{"formula": "CH3O adsorbed on Ir(111) precovered with 2.5 Me-amd per nm²", "case": "1.61 nm² cell, Me-amd: N,N'-dimethylacetamidinate", "xc": "optB88-vdW//rev-vdW-DF2", "remark": "the same calculation in rev-vdW-DF2 missed its lab check on clean surfaces", "ΔE_form with CH₄, H₂O and H₂ gases as the energy reference [eV]": 0.96}
{"formula": "fluorinated α-Al2O3(0001), with 15.3 F per nm²", "case": "reaction Al(NH2)3* → Al vacancy + Al(NH2)3(g) at a top Al atom (originally bonded to 3 O and 3 F), 1.37 nm² cell", "xc": "HSE06-D3(BJ)//r2SCAN+rVV10", "remark": "not checked against measurements", "E_des(etch product) [eV]": 5.16}
{"formula": "ordered AlSb₀.₅As₀.₅", "sg": "P-4m2, #115", "case": "Co at an interstitial site, chemically ordered alloy", "xc": "r2SCAN+rVV10", "remark": "a lower state may be missing", "number of unpaired electrons in the +1 charge state": 2, "Co local moment for q = +1 (PAW sphere) [Bohr magnetons]": 1.82}
{"formula": "elemental silicon", "case": "defect pair of substitutional B and substitutional Se, most favourable atomic arrangement for each defect charge", "xc": "r²SCAN", "relaxation volume of the defect with charge +1, electron chemical potential at the VBM [Å³]": -10.0, "relaxation volume for q = +1, E_F at the CBM [Å³]": -12.8, "dE_f/dε_∥ ((001) biaxial strain, tension positive, charge state +1, E_F = E_VBM) [meV/%]": 77, "strain sensitivity of the defect formation energy under [110] uniaxial tensile stress, signed minimum over orientations (q = +1, Fermi level at VBM) [meV/%]": 22, "maximum strain derivative of the defect formation energy over orientations, uniaxial tension along [110], charge state +1, Fermi level at the VBM [meV/%]": 50}
{"formula": "Ru-doped Σ9 (114)[1-10] symmetric tilt grain boundary in bcc W", "case": "lowest-energy interstitial site, one solute atom per 0.85 nm²", "xc": "r²SCAN", "remark": "this method missed its lab check", "dopant or impurity segregation energy, bulk W substitutional site as zero (negative if trapped) [eV]": -0.72}
{"formula": "m-hafnium(IV) oxide", "case": "defect pair of a S-on-O substitution and a Sr-on-Hf substitution, charge 0, on the O site with 3 Hf at 2.04 to 2.14 Å, atom: Sr with 6 O at 2.26 to 2.48 Å and 1 S at 2.72 Å, part of the defect", "xc": "HSE06 ΔSCF on r2SCAN geometries", "remark": "such values missed their lab check, which had only other elements", "Sr 3d BE shift referenced to the strontium-on-hafnium defect with charge -2 [eV]": 1.11}
{"formula": "reaction Mo(N(CH3)2)4* + H* → Mo(N(CH3)2)3* + HN(CH3)2* on Si-terminated tetragonal MoSi2(112) precovered with 4.8 H per nm²", "case": "in-plane cell area 1.65 nm²", "xc": "rev-vdW-DF2", "remark": "this method missed its lab check on clean surfaces' barriers; the barrier may be too low, as DFT didn't follow the whole path; DFT didn't follow the whole path", "activation barrier with respect to the separately adsorbed reactants [eV]": 1.52}
{"formula": "the reaction H2* → 2 H* on Si-terminated PtSi(011) (axes b < a < c) precovered with 5.1 CH3 per nm²", "case": "1.58 nm² cell", "xc": "RPBE//rev-vdW-DF2", "remark": "not checked against measurements", "reaction energy for separately adsorbed reactants and products [eV]": 0.45}
{"formula": "GaN (P63mc) with Sb on 2.78% of the N sites (1.2×10²¹ cm⁻³)", "case": "periodic array of neutral dopants, at the undoped r2SCAN lattice, no spin-orbit coupling", "xc": "LAK on r2SCAN geometries", "remark": "not checked against measurements", "free carriers per dopant in the host bands": 0.00}
{"formula": "amorphous InGaZnO_x (In/Ga/Zn molar ratio 1/4/1)", "case": "Ga atom (bonded to 6 O; 3.46 Å from the defect) at interstitial H (charge -1; as a hydroxyl; nearest metals Ga at 2.4 Å, Ga at 2.5 Å, Ga at 2.6 Å, Ga at 3.0 Å and In at 3.1 Å)", "xc": "LAK on r2SCAN geometries", "remark": "such values missed their lab check; a learned potential made the glass; metals trap two of the electrons, and in HSE06 such forms are almost never as stable as charge +1", "quadrupole interaction constant C_Q of the ⁷¹Ga nucleus [MHz]": -24.4}
{"formula": "NbSi2", "sg": "P6222", "case": "Au migration by the vacancy mechanism, on Nb's site, paired with a vacancy of Nb", "xc": "PBEsol on r2SCAN geometries", "remark": "the same calculation in r2SCAN missed its lab check; an upper bound", "activation energy for diffusion with a frozen-in vacancy concentration [eV]": 4.81}
{"formula": "isolated slab with 5 metal-atom layers built from bulk P21/c Hf₀.₅Zr₀.₅O₂ in the (111) orientation", "case": "layer-by-layer Hf/Zr alternation, 4 O per surface exchanged for F (2 F per O) in a 49 Å² cell", "xc": "one-shot HSE06 on r2SCAN+rVV10 orbitals and geometries", "remark": "not checked against measurements; the k-mesh can miss a band edge", "mean ionization potential (IP) of the top and bottom surfaces [eV]": 10.64, "electron affinity averaged over both surfaces [eV]": 5.03}
{"formula": "interstitial O at the Σ5 (310)[001] symmetric tilt grain boundary in fcc Cu", "case": "one O atom per 0.20 nm² of boundary, pulled along its normal at 0 K with the lateral lattice held, 40-site bicrystal 3.6 Å across at its narrowest with boundaries 12 Å apart, strain counted from the clean bicrystal's length, tension positive", "xc": "r²SCAN", "remark": "not fully relaxed; a rearranged structure's, as it has already given way in part", "normal stress at 22.5% strain [GPa]": 6.6, "normal stress at 24% strain [GPa]": 7.1}
{"formula": "initially bare Si₀.₅Ge₀.₅(100)-p(2×2) with buckled dimers after adsorption of 0.8 O per nm²", "case": "removal of one surface atom as SiO(g), surface area of 1.23 nm² per cell", "xc": "r2SCAN+rVV10", "remark": "not checked against measurements; a rebuilt layer, which a real surface needn't reach; an upper bound; one random arrangement of the alloy", "removal energy at the easiest site found, with any ligands taken from the surface [eV]": 4.19}
{"formula": "amorphous Ga₂O₃", "case": "Ga atom (bonded to 5 O at 1.82 to 2.28 Å), quenched, defect-free, sample ID 6", "xc": "HSE06 on r2SCAN geometries", "remark": "such values missed their lab check; a learned potential made the glass", "quadrupole interaction constant C_Q of the ⁷¹Ga nucleus [MHz]": 19.8}
{"formula": "amorphous In-Ga-Zn oxide (In:Ga:Zn = 2:3:1)", "case": "hydroxyl's O at interstitial H (charge +1)", "xc": "HSE06 ΔSCF on r2SCAN geometries", "remark": "a learned potential made the glass; some sites aren't minima in HSE06; some sites include a lasting rearrangement of the glass", "1σ spread of the O 1s core-level binding-energy shift over 34 sites [eV]": 0.36}
{"formula": "SiH₂Cl₂ adsorbed on an IrSi(011) slab (axes b < a < c), Si-terminated and precovered with 7.6 Si per nm²", "case": "in-plane cell area 1.57 nm²", "xc": "optB88-vdW//rev-vdW-DF2", "remark": "the same calculation in rev-vdW-DF2 missed its lab check on clean surfaces", "adsorption energy E_ads (negative = bound) [eV]": -0.51}
{"formula": "(111) face of bare nickel", "case": "ordered monolayer of the sulfonic acid C12H26O3S (R-SO3H → RSO3* + ½ H2, R = dodecyl), molecules packed at 4.81 per nm², 1 to a cell", "xc": "r2SCAN+rVV10 on rev-vdW-DF2 geometries", "remark": "not checked against measurements", "ΔE_rxn per molecule (vs uncoated surface + gas, negative if favourable) [eV]": -2.36, "work function of the bare surface [eV]": 5.02}
{"formula": "H_i defect in amorphous In-Si oxide, cation ratio In:Si = 14:1", "case": "charge state +1, H forms a hydroxyl on an O with two In neighbours (2.12, 2.22 Å), nearest other O 1.69 Å from H", "xc": "r²SCAN", "remark": "a learned potential made the glass; this method's wavenumbers just missed their lab check", "harmonic O–H stretch wavenumber [1/cm]": 3118, "r(O–H) [Å]": 0.994, "QTAIM charge of H [e]": 0.62}
{"formula": "ligand redistribution Si(CH₂CH₃)₃(CH₃)(g) + Zn(C₂H₅)₂(g) → Si(CH₂CH₃)₄(g) + Zn(C₂H₅)(CH₃)(g)", "xc": "ωB97X-D3(BJ)", "length of the new silicon–carbon bond in the first reaction product [Å]": 1.88, "Mayer bond order between the newly bonded Si and C atoms in the first product": 1.09, "net atomic charge of Si in the first product by Hirshfeld partitioning [e]": 0.37, "interatomic distance R(Zn-C) of the newly created bond in the second product [Å]": 1.94, "Mayer bond order of the new Zn-C bond in the second product": 1.01, "Zn Hirshfeld charge (product 2) [e]": 0.48}
{"formula": "gallium monophosphide", "case": "Cu-on-Ga substitution, charge -1, spin 1/2, about C1 symmetry, nucleus: P with 1 Cu at 2.29 Å and 3 Ga at 2.33 to 2.36 Å, 2.29 Å from the atom with the most spin", "xc": "HSE06", "remark": "the isotropic part lacks core polarization", "eigenvalue of A(³¹P) closest to zero [MHz]": 75.8, "³¹P principal hyperfine coupling constant (intermediate in magnitude) [MHz]": 77.9, "largest-magnitude principal value of the ³¹P hyperfine tensor [MHz]": 196}
{"formula": "aqueous-phase reaction of F⁻ with SiH(SiH₃)₂-SiH₃ (Si cluster model) that breaks the Si-Si bond", "case": "etchant at 1 mol/L, no additional explicit waters, associative path", "xc": "LC-ωPBE-D3(BJ)/SMD//B3LYP-D4", "remark": "this method missed its lab check; no saddle was found, so a constrained structure stands in for it; with so few waters the separated reactants lie too high, so the etchant seems too reactive", "G(TS2) − G(separated reactants) for the Si–Si bond-breaking step at 25 °C [kJ mol⁻¹]": 69.2}
{"formula": "Bi diffusion along the Σ5(310)[001] STGB in fcc Rh", "xc": "RPBE", "remark": "the same calculation in r2SCAN missed its lab check", "E_m of the substitutional Bi–Rh vacancy pair along [001] [eV]": 1.57, "E_m of the substitutional Bi–Rh vacancy pair along [1-30] [eV]": 1.67}
{"formula": "OH-terminated α-cristobalite SiO₂(101) with 4.9 single Si-OH groups per nm²", "case": "band of the O-H stretch of weakly hydrogen-bonded OH bonded to Si (2 modes per cell) at the reacting site before the step O-HfCl3* + MeNH2 → O-HfCl2(NHMe)* + HCl (earlier: HfCl4 binds at O-H and loses Cl as HCl), in-plane cell area of 1.6 nm²", "xc": "PBEsol", "remark": "such values missed their lab check in r2SCAN+rVV10", "harmonic band position averaged over modes with intensities as weights [1/cm]": 3598}